When the splitting of surface-bound CH₃CH(CH₃)OH into surface-bound CH₃CH(CH₃)O and one hydrogen adatom on iridium (111) precovered with methylcyclopentadienyl at an areal density of 1.9 nm⁻² (slab cell with a surface area of 1.61 nm²) is calculated with harmonic transition-state theory on RPBE//rev-vdW-DF2 (remark: may be too fast, as any rise to the separated fragments isn't counted; the reactant is unbound in this method, so this means little), the log10 k_fwd (s⁻¹) at 200 °C is 2.7, the log10 k_fwd (s⁻¹) at 300 °C is 4.3 and the log10 k_fwd (s⁻¹) at 400 °C is 5.4.
We ran r2SCAN meta-GGA on zinc oxide (ZnO) [#186] (wurtzite, (0001)[1-100] shear under constant 2 GPa hydrostatic tension, other stress components relaxed, stress and strain relative to the hydrostatic state) and found that its lowest phonon frequency at 31.5% shear strain (small-supercell wavevectors, translational modes excluded, negative if imaginary) is 1.18 THz.
We ran rev-vdW-DF2 on an adlayer of C2H4 on Rh(100) (1.16 nm² cell) and found that its work function of the adsorbate-covered surface at 0.9 per nm² is 5.03 eV, its average Bader charge per adsorbate at a coverage of 0.9 nm⁻² is -0.09 e, its work function of the adsorbate-covered surface at 1.7 per nm² is 4.78 eV, its average Bader charge per adsorbate at a coverage of 1.7 nm⁻² is -0.11 e, its work function of the adsorbate-covered surface at 2.6 per nm² is 4.58 eV and its average Bader charge per adsorbate at a coverage of 2.6 nm⁻² is -0.13 e.
When the (Nᵢ + Mn(Ga)) complex in wurtzite GaN [#186] (lowest formation energy configuration for each q) is calculated with DD-r2SCAN (remark: not checked against measurements), the defect relaxation volume for q = 0 is 12.2 Å^3, the slope of the defect formation energy versus biaxial strain in the (001) plane (tensile positive) for charge state 0 is -293 meV/%, the minimum ∂E_form/∂ε over orientations, uniaxial tension along [100] with lateral relaxation, charge state 0 is -136 meV/% and the dE_f/dε for uniaxial stress ∥ [100] (ε > 0 in tension, q = 0, max. over orientations) is -24 meV/%.
When the reaction Ti(NMe2)3* → Ti(NMe2)2* + NMe2* (further dissociation; following Ti(NMe2)4 → Ti(NMe2)3* + NMe2*; the grafted Ti is bonded to three N of the surface) on bare β-Si3N4(0001) (1.50 nm² cell) is calculated with r2SCAN+rVV10 (remark: the saddle may be that of another motion), the zero-point correction to the activation barrier (from the start of the path) is -0.04 eV.
We ran r2SCAN+rVV10 on the reaction AsH2C(CH3)3(g) → AsHC(CH3)3* + H* (dissociative adsorption) at the two atoms of one dimer (bare Ge and bare Ge) on Ge(001)-(2×1):Cl surface, apart from the reacting sites (in-plane supercell area 2.56 nm²) (remark: not checked against measurements) and found that its adsorption energy of the reactant before it reacts (negative values mean binding) is -1.91 eV and its ΔE_rxn from the separated reactants to the product is -1.99 eV.
When an ordered monolayer of the aminosilane C15H35NOSi (O-H* + R-SiMe2(NMe2) → O-SiMe2R* + HNMe2, R = 11-hydroxyundecyl) on hydroxylated (0001) surface of α-Al₂O₃ with a bridging OH coverage of 15.3 per nm² (3.41 × 10¹⁴ molecules/cm², 2 per cell) is calculated with rev-vdW-DF2 (remark: not checked against measurements), the reaction energy per molecule relative to the uncoated surface and gas-phase molecules (negative = favorable) is -0.24 eV and the reaction energy per unit area relative to the uncoated surface and gas-phase molecules (negative = favorable) is -0.8 eV/nm².
We ran DFT (PBEsol) on the band of the O-H stretch of OH bonded to Si (one mode per cell) at the reacting site before the step O-SiMe3* + ZnEt2 → O-ZnEt* + SiMe3Et (earlier: SiMe3(NMe2) binds at O-H and loses NMe2 as HNMe2) on (101) surface of α-cristobalite SiO₂ with 4.9 Q³ silanols/nm² (1.6 nm² per periodic cell) and found that its avg. bond length (stretching bonds) is 0.975 angstrom.